When Ca3Mo2O14Si4 [C2/c] is calculated with r2SCAN+U, the effective density of states at the valence band edge at 300 K is 5.6e+20 per cm³, the energy separation to the next valence band of the same spin is 0.05 eV and the energy distance to the opposite-spin VBM is 0.40 eV.
We ran r2SCAN on O6RuSbZn [P42nm] and found that its pressure derivative of the band gap is -5.4 meV/GPa, its computed band gap volume deformation potential is 1.07 eV, its computed aV (lowest direct gap) is 1.07 eV, its volume scaling exponent of the magnetic moment is 0.24 and its bulk modulus is 197 GPa.